{"formula": "monoclinic MgZrTa₂O₈", "sg": "No. 8", "case": "in the unit cell of CdZrTa₂O₈", "xc": "GGA-PBE", "mean distance to the nearest neighbour [Å]": 1.965, "mean distance from the Mg site to its 7 nearest neighbours [Å]": 2.359}
{"formula": "trigonal magnesium silicon nitride", "sg": "No. 156", "xc": "MACE-MPA-0 (machine-learned potential)", "formation energy [eV/atom]": -0.88}
{"formula": "cubic Zr₃Sn", "sg": "No. 225", "case": "in the unit cell of Ti₃Sn", "xc": "PW91", "computed band gap [eV]": 0.00, "measured": "unstrained Zr3Sn (A15, Pm-3n): band gap 0 eV (a metal, no gap)"}
{"formula": "hexagonal ordered Si₀.₅Sn₀.₅", "sg": "No. 194", "xc": "HSE06@PBE", "computed smallest direct gap [eV]": 0.816}
{"formula": "hexagonal BaVSe₃", "sg": "No. 194", "case": "AFM, alternating (0001) planes", "xc": "LDA", "density of states within about 0.2 eV of the Fermi level [states/eV per atom]": 0.863, "largest spin moment on one atom [μB]": 0.608, "energy relative to the ferromagnetic start [meV per V atom]": 9.03}
{"formula": "Cs2ZrI6", "sg": "Fm-3m", "xc": "r²SCAN", "remark": "doubtful", "hole mass (harmonic mean over directions) [m_e]": 0.937}
{"formula": "rhombohedral Al₂Bi₂Te₃", "sg": "No. 166", "xc": "LDA (VWN)", "computed band gap [eV]": 0.00}
{"formula": "cubic strontium hexaboride", "sg": "No. 221", "case": "-2.4% [110] uniaxial strain, lateral dimensions fixed", "xc": "PET-OMAD-S (machine-learned potential)", "lowest optical phonon at the zone centre (negative if imaginary) [cm⁻¹]": 205.5}